First-principles data

| compound | symmetry | case | theory | remark | compression modulus [GPa] | experiment |
|---|---|---|---|---|---|---|
| trigonal InBSb2 | P3m1 | - | DFT-PBE | - | 49 | - |
| orthorhombic MoNbV2O8 | Cmmm | - | PET-OMat-S (machine-learned potential) | doubtful: it relaxed to a cell whose proportions differ from the given one's by over 8% | 193 | - |
| 1T-PtSe2 | P-3m1 | lattice parameters set to PtS2 values | rev-vdW-DF2 | - | 124 | - |
| A-type Y2O3 | - | - | DFT-PBE | - | 140 | Y2O3 (Ia-3): bulk modulus 143 GPa |
| orthorhombic Ga2InP2As | Imm2 | - | PET-MAD-S 1.6 (machine-learned potential) | - | 69 | - |
| cubic Mo7Fe | Im-3m | - | EAM (force field) | - | 234 | - |
| BN | P-6m2 | started as P-6m2 | DFT (LDA) | - | 140 | BN (cubic, F-43m): bulk modulus 400 GPa |
| ScNbB2 | Pmc21 | - | MACE-MPA-0 (machine-learned potential) | - | 165 | - |
| tetragonal AuInSb2 | P-4m2 | - | PET-MAD-S 1.6 (machine-learned potential) | doubtful: it relaxed to a cell whose proportions differ from the given one's by over 8% | 40 | - |
| TiNiSi2 | P4/mmm | - | DFT-PBEsol | - | 170 | - |
| tetragonal PbC3 | P-4m2 | lattice parameters set to SnC3 values | DFT-PBE | - | 234 | - |
| orthorhombic InCa2Sb | Amm2 | - | DFT (LDA) | - | 45 | - |
| monoclinic ordered Mg0.8Zn0.2Se | C2/m | - | DFT-PBE | - | 63 | - |
| cubic NiTiGe | F-43m | lattice parameters set to TiNiSn values | DFT-PBEsol | - | 80 | - |
| ZrTa3C4 | Pmm2 | - | PET-OMat-S (machine-learned potential) | - | 247 | - |
| NbCu | P63/mmc | - | DFT-PBE | - | 150 | - |
| MgSnN2 | R-3m | - | PET-OMat-S+D3(BJ) (machine-learned potential) | - | 165 | - |
| orthorhombic ordered Hf0.25Zr0.75O2 | Immm | - | MACE-MPA-0 (machine-learned potential) | - | 199 | - |
| In3GaTeSe3 | Pm | - | PET-MAD-S 1.6+D3(BJ) (machine-learned potential) | - | 28 | - |
| trigonal MoCrN2 | P-3m1 | - | PET-OMat-S (machine-learned potential) | - | 269 | - |
| cubic GaCa3 | Fm-3m | - | DFT-PBEsol | - | 26 | - |
| cubic ordered In0.75Ga0.25N | P-43m | - | DFT-PBE | - | 131 | - |
| CuAu-ordered GaP0.5As0.5 | P-4m2 | - | DFT (r2SCAN) | - | 84 | - |
| hexagonal Ni7Si4 | P-6m2 | - | DFT-PBEsol | - | 207 | - |